At the DD-RSH-CAM level, ilmenite-type CuVO3 in R-3 shows a calculated band gap of 1.60 eV.

At the PBEsol level, a (001)-oriented GeSiO4 surface in P-421m, tetragonal (11.2 Å thick film) shows an ionization potential of 6.41 eV.

According to r²SCAN+rVV10, the neutral point defect Ni_S (4-fold site) in AuNi4S8 in F-43m, cubic (26-atom simulation cell) has a density of states within about 0.4 eV of the Fermi level of 0.479 states/eV per atom.

At the HSE12 level, a (110)-oriented NaFr2AsBr6 surface in Fm-3m, cubic (15.6 Å thick film) shows a calculated band gap of 3.67 eV.

According to r2SCAN, a (110)-oriented ZnSiSb2 surface in I-42d, tetragonal (8.5 Å thick film) has an ionization potential of 4.83 eV.

According to r2SCAN, the point defect C_O in ilmenite cadmium metastannate in R-3, rhombohedral (1/24 substitution) has a lattice constant a of 5.514 Å, a lattice constant c of 15.00 Å, a mean distance from the doped site to its 3 nearest neighbours of 2.222 Å and a change in volume per atom of 0.859 %.

According to LAK, the neutral point defect Mo_Sn (site 1 of 2) in Sn2MoNbS8 in Pmm2, orthorhombic (24-atom simulation cell) has a density of states within about 0.4 eV of the Fermi level of 0.373 states/eV per atom.

According to r²SCAN+D3(BJ)+SOC, a (100)-oriented CuBaAs surface in I41md, tetragonal (8.8 Å thick film) (remark: doubtful: it includes the strain energy of another functional's geometry) has a surface energy of 1.04 J/m².

At the PBEsol level, a neutral S vacancy (next to 2 Cd, 1 Hg and 1 Mg) in Mg2Cd3HgS6 in Cm (36-atom cell) shows a calculated widest gap near the Fermi level of 1.665 eV and a calculated gap between filled and empty levels of 1.665 eV.

According to HSE06, Mo2V9 in C2/m, monoclinic has a density of states within about 0.4 eV of the Fermi level of 0.938 states/eV per atom.

At the PBEsol level, the point defect Al_Zn in ZnBe2Te3 in Cc, monoclinic (1/6 substitution) shows a calculated widest gap near the Fermi level of 1.728 eV and a calculated gap between filled and empty levels of 0.000 eV.

According to PBEsol, a (11-20)-oriented HfYN2 surface in R-3m, rhombohedral (8.2 Å thick film) has a calculated band gap of 0.00 eV.

At the HSE06 level, Nb3TaTi in C2/m, monoclinic (remark: doubtful: it includes the strain energy of another functional's geometry) shows an energy of formation of 0.02 eV per atom.

At the r²SCAN0 level, the neutral point defect V_In (site 4 of 4) in GaIn4As5 in Cm, monoclinic (30-atom simulation cell) (remark: doubtful) shows a net spin moment of the cell of 3 μB.

At the r2SCAN level, the point defect Zn_Co (next to 4 Co and 8 Ni) in Ni4Co3 in I4/mmm, tetragonal (Zn doping level: 6.67%) shows a lattice constant a of 2.471 Å, a lattice constant c of 24.45 Å, a mean distance from the doped site to its 12 nearest neighbours of 2.504 Å and a change in volume per atom of 0.600 %.

According to SevenNet-0 (machine-learned potential), La5NO2S4 in C2/m, monoclinic has an energy of formation of -2.54 eV per atom.